DFT results

W-Pt-Ni compound WPt₂Ni in #47 / DFT-HSE06 / density of states within about 0.2 eV of the Fermi level: 0.508 states/eV per atom / mean Fermi velocity: 6.168 10⁵ m/s / shear modulus (Hill average): 138.4 GPa / Young's modulus (Hill average): 359.2 GPa / Poisson's ratio (Hill average): 0.298 / longitudinal speed of sound in a polycrystal: 5.061 km/s
titanium tungsten carbide (TiW₂C₂) in #71 / SevenNet-0 (machine-learned potential) / lowest optical phonon at the zone centre (negative if imaginary): 83.22 cm⁻¹